Calculated properties

[OFR2] MgRuPtAl in F-43m: N(E) within ~0.2 eV of EF = 0.314 states/eV per atom, average Fermi velocity = 7.833 10⁵ m/s
[r²SCAN] La3AsS2 in Immm: N(E) within ~0.2 eV of EF = 0.444 states/eV per atom
[DFT-LDA] AuB4 in R-3m: N(E) within ~0.2 eV of EF = 0.290 states/eV per atom
[r²SCAN] BaLiIn3 in I-4m2: N(E) within ~0.2 eV of EF = 0.405 states/eV per atom, Hill-averaged shear modulus GH = 24.70 GPa, E_Hill = 60.05 GPa, elastic stiffness constant C11 = 69.58 GPa, elastic stiffness constant C12 = 11.63 GPa, elastic stiffness constant C13 = 22.59 GPa
[r²SCAN] TaAs in P-62m: N(E) within ~0.2 eV of EF = 0.394 states/eV per atom
[HSE12s] L10 TaIr: N(E) within ~0.2 eV of EF = 0.619 states/eV per atom, average Fermi velocity = 7.349 10⁵ m/s, Hill-averaged shear modulus GH = 121.5 GPa, E_Hill = 322.4 GPa, elastic stiffness constant C11 = 482.4 GPa, elastic stiffness constant C12 = 213.8 GPa
[BEEF-vdW] Au5In in R32: N(E) within ~0.2 eV of EF = 0.313 states/eV per atom
[HSE] TiS in P63/mmc, -3.6% uniaxial strain along [1-100], other dimensions held: N(E) within ~0.2 eV of EF = 0.257 states/eV per atom, average Fermi velocity = 3.627 10⁵ m/s, energy relative to the unstrained structure = 13.29 meV per atom, uniaxial normal stress (compression negative) = -9.302 GPa
[r2SCAN+SOC] In2Al2N3P in P3m1: N(E) within ~0.2 eV of EF = 0.133 states/eV per atom
[GGA-PBEsol] Sc4BSe3 in Cmmm: N(E) within ~0.2 eV of EF = 0.292 states/eV per atom, Hill-averaged shear modulus GH = 62.00 GPa, E_Hill = 152.2 GPa, Poisson's ratio from the Hill-averaged bulk and shear moduli = 0.227, longitudinal sound velocity vl (polycrystalline) = 6.046 km s⁻¹, transverse acoustic velocity vT in polycrystalline form = 3.591 km s⁻¹
[HISS+SOC] PtAgCu in I4mm: N(E) within ~0.2 eV of EF = 0.261 states/eV per atom
[GGA-PBEsol] Y2LuGaO in P4/mmm, at 15 GPa: N(E) within ~0.2 eV of EF = 0.425 states/eV per atom